Simulation summary

When Tl2ZrF6 [P-3m1, no. 164] (under biaxial strain of +3% in the (0001) plane) is calculated with DFT (r2SCAN), the E_strain is 4.633 meV atom⁻¹ and the mean in-plane stress σ∥ (positive = tensile) is 1.387 GPa.
When NiPd3In2 [P-3m1, no. 164] (with the lattice vectors of NiCu3In2) is calculated with PET-OMat-S (machine-learned potential), the minimum optical phonon frequency ω_min at the Γ point (imaginary modes negative) is 84.88 1/cm.